Simulation summary

K2GeH6 (space group Fm-3m) was studied in r2SCAN+rVV10, where its volume per atom equals 13.1 Å³ per atom.